a free-standing (101) film of 6 cation layers cut from polar orthorhombic (Pmn21) HfO2, indexed on a 3.4 × 5.1 × 3.8 Å cell, 1×2 cell, with 1 × (O²⁻ added on the positive face and O²⁻ taken off on the negative face) per 52 Å² cell | one-shot HSE06 on r2SCAN+rVV10 orbitals and geometries (remark: not checked against measurements; it may have no barrier to the lower form; only metastable; the k-mesh can miss a band edge) | ionisation energy (polarization's positive face): 8.60 eV | ionisation energy (polarization's negative face): 8.03 eV | electron affinity (polarization's positive face): 3.75 eV | electron affinity (polarization's negative face): 3.19 eV | theoretical band gap (counting any surface states): 4.84 eV
a free-standing (110) film of 2 cation layers cut from tetragonal (P42/nmc) Hf0.5Zr0.5O2, indexed on a 3.6 × 3.6 × 5.2 Å cell, Hf and Zr in alternate planes, bare, held to its symmetry | HSE06 on r2SCAN+rVV10 geometries (remark: not checked against measurements; keeps its phase only while its symmetry is held; the k-mesh can miss a band edge) | ionisation energy (mean of both faces): 7.80 eV | electron affinity (mean of both faces): 5.28 eV | theoretical band gap (counting any surface states): 2.52 eV
free-standing ZrO2 slab (parent phase: polar orthorhombic Pca21, orientation: (110), cation layers: 8), polar direction c, strained +3% along both in-plane directions, no surface passivation | HSE06 on r2SCAN+rVV10 geometries (remark: not checked against measurements; the k-mesh can miss a band edge) | ionisation energy (mean of both faces): 6.78 eV | electron affinity (mean of both faces): 1.54 eV | theoretical band gap (counting any surface states): 5.23 eV